r2SCAN+D3(BJ) predicts that PVS₄ (space group C2/m) (remark: doubtful: it includes the strain energy of another functional's geometry) has a formation enthalpy of -0.67 eV/atom.
HSE06 gives the (010) surface of Au6Ag2In (space group C2/m) (4.2 Å film) a WF of 4.72 eV.
r2SCAN gives the (100) facet of RuCo₄Ni₂ intermetallic (space group I4mm) (5.0 Å film) (remark: doubtful: the cells may differ in a second way, such as a distortion that only some of them made, so their differences needn't come from the stated change) a net magnetic moment μ of 1.44 μB per atom.
HSE06 predicts that the (110) facet of MgAgP (magnesium silver phosphide) (space group F4̄3m) (4.3 Å film) has a mean distance to the closest neighbouring atom of 2.563 Å, a separation of the film's two opposite outermost atomic planes of 2.140 Å and a min. internuclear distance of 2.549 Å.
r2SCAN predicts that a Tl-for-Al substitution (Tl(Al)) in Zr₂AgAl intermetallic (space group P4/mmm) (1 in 8) has an energy of substitution of 1.03 eV.
r2SCAN+rVV10 gives a neutral Ga-on-Sb antisite defect (Ga(Sb)) (site 3 of 3) in ordered GaP₀.₃₇₅As₀.₂₅Sb₀.₃₇₅ (space group P3m1) (48-atom cell, from the pure elements) (remark: doubtful) a formation enthalpy of 0.67 eV.
r2SCAN predicts that Hf₅CuZn₄ intermetallic (space group P4/mmm) has a theoretical energy band gap of 0.00 eV.
r2SCAN+D4 gives the (010) surface of Mg2Au3Ag3 (space group Immm) (9.6 Å film) (remark: doubtful) a DOS near EF (about ±0.2 eV) of 0.299 states/eV per atom.
PBEsol gives the (001) facet of La₅Pt₂ intermetallic (space group C2/c) (7.2 Å film) a DOS near EF (about ±0.2 eV) of 1.179 states/eV per atom.
r2SCAN gives a B-for-C substitution (B(C)) (site 1 of 2) in TaNb₂CN₂ (space group P3m1) (1 in 8) an energy of substitution of 0.78 eV.
HSE06 predicts that a Ru-for-Ag substitution (Ru(Ag)) in monoclinic Ag₂CO₃ (1 in 12) has a theoretical gap between the highest occupied and lowest unoccupied levels of 1.200 eV and a total spin magnetic moment of the cell of 3 μB.
rev-vdW-DF2 predicts that Sb2SSe2 (space group C2/m) has a V/N of 26.1 Å³/atom.